Computed values

Calculations on Ir migration by the vacancy mechanism in OsAl (Pm-3m) (on Al's site, paired with a vacancy of Al) with RPBE on r²SCAN geometries (remark: not checked against measurements; in the lowest pair an atom of Os has filled the Al vacancy and left its own site empty) yield a vacancy–solute binding energy, positive for attraction of 1.13 eV.

With optB86b-vdW on r²SCAN geometries, we obtain for In migration by the vacancy mechanism in TaB2 (P6/mmm) (on Ta's site, paired with a vacancy of Ta) (remark: not checked against measurements) a vacancy–solute binding energy, positive for attraction of 0.18 eV.